First-principles data

Within HSEsol, Si-site F (site 1 of 3) in orthorhombic BaSi2 (3.12% F-doped) is found to have a theoretical widest gap in the density of states around EF of 0.680 eV, a theoretical E_LUMO − E_HOMO of 0.680 eV and a total spin magnetic moment of the cell of 1 Bohr magnetons. In experiments on undoped BaSi2 (orthorhombic BaSi2 type, Pnma), the band gap is 1.3 eV (300 K, indirect).
Ge-site Ga in Ni7Zr4Ge6 (Im-3m) (substituted fraction x = 1/12) was studied in r2SCAN meta-GGA, where its lattice parameter along the a axis equals 7.896 Å, its average distance from the dopant site to its 5 nearest neighbors equals 2.479 Å and its relative change in volume per atom equals 0.035 %.
V2CoS4 (C2/m) was studied in LDA+SOC, where its theoretical band gap equals 0.00 eV.
Within GGA-PBEsol, Al5Mo (R-3c) is found to have a density of electronic states g(E) within roughly 0.4 eV on either side of the Fermi level of 0.270 states/eV per atom.
Within GGA-PBEsol, a (100)-oriented CoScC2 surface (P4/nmm) (film thickness 5.0 Å) is found to have a vacuum work function of 4.03 eV.
Within r2SCAN meta-GGA, Mo-site Nb in RhMo2Ti2 (I4/mmm) (substituted fraction x = 1/10) is found to have a substitutional energy of 0.17 eV.
The (110) surface of NaCdAs (F-43m) (13.8 Å film) was studied in r2SCAN+rVV10, where its electron affinity equals 3.34 eV.
a (100)-oriented RhLaAsF surface (P4/nmm) (film thickness 12.0 Å) was studied in AM05, where its vacuum work function equals 3.38 eV.